DFT results

When NiAu2Sn4 intermetallic (C2/m, #12) is calculated with r²SCAN (remark: metallic, and in good metals electrons carry most of the heat), the Pugh's ductility index (B/G) is 2.53, the longitudinal wave speed c_L is 3.57 km s⁻¹, the shear wave velocity is 1.82 km s⁻¹, the v_m is 2.04 km s⁻¹, the T_D is 217 K and the minimum lattice contribution to the thermal conductivity is 0.51 W m-1 K-1.

We ran HSE06 on the copper iron oxide CuFeO3 (R-3, #148) and found that its computed electronic band gap is 1.7 eV.

We ran r²SCAN on YPt7Sb2 (I4/mmm) and found that its optical dielectric constant (real part, 633 nm) is 1.3 and its imaginary part of the dielectric function at 633 nm is 24.

We ran r²SCAN+rVV10 on SbSe2O6 (R3, #146) and found that its R(450 nm) is 20 %, its R(550 nm) is 17 %, its R(633 nm) is 14 % and its R(650 nm) is 13 %.

We ran r²SCAN on BaAg5Sn7 (Imm2) and found that its formation energy is 0.0 eV atom⁻¹.

When Cs2LiFeH6 (P-3m1) is calculated with r²SCAN, the m_e* (DOS) is 7.4 m_e, the effective density of states at the conduction band edge at room temperature is 5e+20 per cm³, the E(next same-spin CB) − E(lowest CB) is 0.58 eV, the hole DOS effective mass is 25 m_e, the effective DOS N_v (T = 300 K) is 3.1e+21 per cm³ and the splitting between the top valence band and the next same-spin band is 0.16 eV.

We ran r²SCAN on the chromium nickel boride Cr3NiB3 (Cmcm, #63) and found that its magnetization M is 0.0 Bohr magnetons per atom.

We ran r²SCAN on ThMn12-type Fe12La and found that its La 5d electron count per atom (filled states) is 2.7, its lanthanum 5d band centre (filled states only, Fermi level at zero) is -2.30 eV, its La 4f electron count per atom (filled states) is 0.2, its lanthanum 4f band centre (filled states only, Fermi level at zero) is -1.42 eV, its Fe 3d electron count per atom (filled states) is 6.7 and its iron 3d band centre (filled states only, Fermi level at zero) is -2.34 eV.

We ran r²SCAN on AlAgSi3O8 (P-1, #2) and found that its elastic stiffness C11 is 181 GPa, its elastic stiffness C12 is 57.9 GPa, its elastic stiffness C13 is 37.9 GPa, its elastic stiffness C22 is 160 GPa, its elastic stiffness C23 is 64.9 GPa and its elastic stiffness C33 is 102 GPa.

When PdNi3Ti2ZrAs4 (Pm, #6) is calculated with r²SCAN, the mean Zr Bader volume is 13.8 Å^3, the mean Ti Bader volume is 10.3 Å^3, the mean Ni Bader volume is 12.8 Å^3, the mean Pd Bader volume is 17.8 Å^3 and the mean As Bader volume is 20.3 Å^3.

We ran HSE06 on KCuC2O6 (R-3, #148) and found that its computed electronic band gap is 2.1 eV.

When SbHF6 (C2/m, #12) is calculated with r²SCAN+rVV10, the computed minimum direct band gap with spin-orbit coupling is 5.54 eV.

We ran HSE06 on marinite Li2CoS2O8 and found that its computed min. direct gap is 5.00 eV.

We ran r²SCAN on SrAuSn intermetallic (Pnma, #62) and found that its interband part of Im ε(ω) at a photon energy of 3 eV is 12 and its interband part of Im ε(ω) at a photon energy of 5 eV is 5.1.

We ran r²SCAN on rutile SnO2 and found that its m_e* (DOS) is 0.22 m_e, its effective density of states at the conduction band edge at room temperature is 2.6e+18 per cm³, its energy separation to the next conduction band is 4.90 eV, its m_h* is 1.6 m_e, its hole DOS effective mass is 1.5 m_e and its effective DOS N_v (T = 300 K) is 4.7e+19 per cm³.

When the gadolinium osmium oxide Gd3Os2O10 (P-1, #2) is calculated with r²SCAN, the volume is 12 A^3/atom.